First-principles data

According to hybrid DFT (HSE06), LiOH (space group P4/nmm, #129) has a calculated band gap of 6.04 eV.

According to DFT (r2SCAN), Ce2GdSi6 (space group P6/mmm, #191) has a calculated band gap of 0.00 eV.

At the DFT (r2SCAN) level, U2Ta (space group P6/mmm) shows a calculated band gap of 0.00 eV.

At the hybrid DFT (HSE06) level, NaTlCl2 (space group Fd-3m) shows a calculated band gap of 3.76 eV.

At the DFT (r2SCAN) level, perovskite NaVF3 shows a calculated band gap of 2.08 eV.

According to DFT-PBEsol, CaTc2Si2 (space group I4/mmm) has a calculated band gap of 0.00 eV.

According to DFT (r2SCAN), BaP2N4 (space group Ama2) has a calculated band gap of 4.08 eV.

At the hybrid DFT (HSE06) level, Tl2PdI4Cl2 (space group Pc) shows a calculated band gap of 0.89 eV.

According to an optimally tuned hybrid with spin-orbit coupling, Cu2MgZrO4 (space group C2/m, #12) has a calculated band gap of 3.72 eV.

At the r2SCAN+U level, Tl2CoPdCl6 (space group Fm-3m, #225) shows a calculated band gap of 0.65 eV.

According to DD-r2SCANH with spin-orbit coupling, Li3AuS2 (space group Ibam, #72) has a calculated band gap of 3.25 eV.

At the r2SCAN+rVV10 level, CuCrSe2 (space group R3m, #160) shows a calculated band gap of 0.37 eV.